BEEF-vdW predicts that a Li-for-Mg substitution (LiMg) in cubic MgScRh$_4$ (space group F$\bar{4}$3m) (1 in 4) has a density of states within about 0.4 eV of the Fermi energy of 0.941 states/eV per atom.
r2SCAN predicts that a Si-for-Ga substitution (SiGa) in cubic Ba$_2$GaSn$_6$ (space group Fm$\bar{3}$m) (1 in 4) has a density of states within about 0.4 eV of the Fermi energy of 0.486 states/eV per atom.
r2SCAN gives a neutral Cl monovacancy (VCl) (6-fold site) in monoclinic Ac$_4$CoCl$_5$ (space group C2/m) (30-atom cell) a density of states within about 0.4 eV of the Fermi energy of 0.387 states/eV per atom.
r2SCAN predicts that cubic Lu$_3$AlN (space group Pm$\bar{3}$m) has a density of states within about 0.4 eV of the Fermi energy of 0.370 states/eV per atom.
HSE06 predicts that orthorhombic Cu$_3$AsS$_2$Se$_2$ (space group Fmm2) has a density of states within about 0.4 eV of the Fermi energy of 0.066 states/eV per atom.
mBEEF gives a neutral In monovacancy (VIn) in tetragonal Nb$_5$In (space group P4/mmm) (24-atom cell) a density of states within about 0.4 eV of the Fermi energy of 0.907 states/eV per atom.
HSE12 predicts that tetragonal FePt$_4$ (space group I4/m) has a density of states within about 0.4 eV of the Fermi energy of 0.458 states/eV per atom, a spin polarization near E$_F$ of -41.42 % and a largest local magnetic moment (spin contribution) of 3.832 μB.
HSEsol predicts that TiIrGe (space group P-6m2) has a density of states within about 0.4 eV of the Fermi energy of 0.500 states/eV per atom.
r2SCAN gives a P-for-As substitution (PAs) (site 1 of 2) in hexagonal dicobalt arsenide (space group P$\bar{6}$2m) (1 in 9) a density of states within about 0.4 eV of the Fermi energy of 0.669 states/eV per atom, a spin polarization near E$_F$ of -32.26 %, a net spin magnetization integrated over the cell of 16.86 μB and a largest local magnetic moment (spin contribution) of 1.479 μB.
mBEEF predicts that a neutral Mn monovacancy (VMn) in cubic HfMn$_4$Al (space group F$\bar{4}$3m) (24-atom cell) (remark: doubtful) has a density of states within about 0.4 eV of the Fermi energy of 0.834 states/eV per atom, a spin polarization near E$_F$ of -14.58 %, a net spin magnetization integrated over the cell of 15.54 μB and a largest local magnetic moment (spin contribution) of 2.570 μB.
PBEsol predicts that a neutral Te-on-Pd antisite (TePd) (6-fold site) in tetragonal MgPd$_7$As$_2$Te$_2$ (space group I4/mmm) (24-atom cell) has a density of states within about 0.4 eV of the Fermi energy of 0.390 states/eV per atom.
OFR2 predicts that hexagonal Ti$_4$AlSnC$_2$ (space group P$\bar{6}$m2) has a density of states within about 0.4 eV of the Fermi energy of 0.423 states/eV per atom.
HSE06 predicts that orthorhombic Ti$_5$In$_3$ (space group Cmmm) has a density of states within about 0.4 eV of the Fermi energy of 0.741 states/eV per atom.
HISS gives an In-for-Ge substitution (InGe) (site 2 of 2) in monoclinic Ge$_2$Si$_3$C$_3$ (space group Pm) (1 in 8) a density of states within about 0.4 eV of the Fermi energy of 0.100 states/eV per atom.
HSE06 predicts that a W-for-Y substitution (WY) (17-fold site) in tetragonal YSi$_3$ (space group I4/mmm) (1 in 8) has a density of states within about 0.4 eV of the Fermi energy of 0.321 states/eV per atom.
LDA gives tetragonal ordered Fe$_3$Ge$_{0.5}$Si$_{0.5}$ (space group P4/mmm) a density of states within about 0.4 eV of the Fermi energy of 1.183 states/eV per atom, a spin polarization near E$_F$ of -47.45 % and a largest local magnetic moment (spin contribution) of 1.962 μB.